* Al3NiPt2 (P-4m2), Zn dopant on a Pt site, 1-in-8 replacement: BEEF-vdW density of states within about 0.4 eV of the Fermi level 0.520 states/eV per atom
* antiperovskite Sc3InN (Pm-3m): HSE06 density of states within about 0.4 eV of the Fermi level 0.390 states/eV per atom
* AgRhMg3 (Cmcm): SCAN density of states within about 0.4 eV of the Fermi level 0.373 states/eV per atom
* Zr2Ni2Si3 (P21/m), Hf substituting for Zr (9-fold site), 1 in 8: LDA density of states within about 0.4 eV of the Fermi level 0.465 states/eV per atom
* Pd2AgZn (P4/mmm), Ga substituting for Zn, 12.5% Ga: r²SCAN+SOC density of states within about 0.4 eV of the Fermi level 0.242 states/eV per atom
* Cs2NaVI6 (P-3m1): r2SCAN (remark: doubtful: the run may have ended in a false, metastable or unconverged electronic or spin state) density of states within about 0.4 eV of the Fermi level 0.391 states/eV per atom, spin polarisation near the Fermi level 87.00 %
* Al2VNb (P4/mmm): AM05 density of states within about 0.4 eV of the Fermi level 0.693 states/eV per atom
* NbWS3Te (Pmm2), Fe substituting for W (6-fold site), 12.5% Fe: HSE06 density of states within about 0.4 eV of the Fermi level 0.215 states/eV per atom
* Zr2C (P-3m1), Ti substituting for Zr, 5.56% Ti: HSEsol density of states within about 0.4 eV of the Fermi level 0.514 states/eV per atom
* Sn5Ge7 (P3), In substituting for Sn (next to 1 Ge and 3 Sn), 1 in 15: r2SCAN density of states within about 0.4 eV of the Fermi level 0.122 states/eV per atom
* PbAu2Y2 (P42/mnm): vdW-DF3-opt2 density of states within about 0.4 eV of the Fermi level 0.515 states/eV per atom
* BiPdS (P213): HSE12 density of states within about 0.4 eV of the Fermi level 0.286 states/eV per atom
* Cd2HfMg (P4/mmm): r2SCAN density of states within about 0.4 eV of the Fermi level 0.412 states/eV per atom
* Ga2Ti6P (P-62m), Al dopant on a Ga site, 1-in-6 replacement: r2SCAN density of states within about 0.4 eV of the Fermi level 0.864 states/eV per atom
* Rh4ScLa2P3 (P-4m2), neutral native La interstitial, simulation box of 30 atoms: HSE06 density of states within about 0.4 eV of the Fermi level 0.428 states/eV per atom
* Ti5Ta3N4 (P4mm), Zr substituting for Ti (site 1 of 5), 1 in 20: HSE06 density of states within about 0.4 eV of the Fermi level 0.433 states/eV per atom
* ordered LaCoGe0.5Si0.5 (P4mm), As dopant on a Ge site, 1-in-4 replacement: HSE06 density of states within about 0.4 eV of the Fermi level 0.483 states/eV per atom, spin polarisation near the Fermi level -6.26 %, net spin moment of the cell 4.332 μB, largest spin moment on one atom 1.030 μB
* Ba6Zn6Ge3SnSi2 (P-62m): SOGGA density of states within about 0.4 eV of the Fermi level 0.422 states/eV per atom
* TiRh3 (Pm-3m), Zr substituting for Ti, 12.5% Zr: mBEEF density of states within about 0.4 eV of the Fermi level 0.795 states/eV per atom
* Pd3Pt4Sb (C2/m), Sn dopant on a Sb site, 1-in-4 replacement: PBEsol (remark: doubtful: the k-mesh, or the interpolation on it, may be too coarse) density of states within about 0.4 eV of the Fermi level 0.991 states/eV per atom
* Co2Ga2Ge (P-3m1), Si substituting for Ga, 1 in 12: PBEsol density of states within about 0.4 eV of the Fermi level 0.594 states/eV per atom
* Zr4FeGa (P4/mcc): r2SCAN density of states within about 0.4 eV of the Fermi level 1.088 states/eV per atom
* Nb2AlC MAX phase (P63/mmc), Sb substituting for Nb, 1 in 16: PBEsol density of states within about 0.4 eV of the Fermi level 0.400 states/eV per atom
* CuIrBa2S4O2 (C2/m): N12 (remark: doubtful) density of states within about 0.4 eV of the Fermi level 0.699 states/eV per atom
* Sc16Zr2As6P9S3 (P-1), pair in the middle configuration: PBEsol density of states within about 0.4 eV of the Fermi level 0.261 states/eV per atom, interaction energy of the pair (negative for attraction) 0.000 eV
* FeCo2Ga (Fm-3m), Mn substituting for Fe, 1 in 8: PBEsol density of states within about 0.4 eV of the Fermi level 0.471 states/eV per atom, spin polarisation near the Fermi level 6.43 %, largest spin moment on one atom 2.875 μB
* ordered Mo0.5W0.5Au2 (Amm2): mBEEF density of states within about 0.4 eV of the Fermi level 0.757 states/eV per atom
* Ru6NbTi5 (Immm), neutral Ti antisite on the Ru site (next to 1 Nb and 7 Ti), simulation box of 24 atoms: r2SCAN density of states within about 0.4 eV of the Fermi level 0.466 states/eV per atom
* ZnRh3Ca2 (R-3m), Li dopant on a Zn site, 1-in-4 replacement: LDA density of states within about 0.4 eV of the Fermi level 0.923 states/eV per atom
* Ga2Sc5Si (Fmmm), neutral Ga antisite on the Sc site (14-fold site), simulation box of 32 atoms: MS0 density of states within about 0.4 eV of the Fermi level 0.855 states/eV per atom
* Sc4SbS3 (P63/mmc): r2SCAN density of states within about 0.4 eV of the Fermi level 0.468 states/eV per atom
* ScMg7 (I4/mmm): r2SCAN density of states within about 0.4 eV of the Fermi level 0.510 states/eV per atom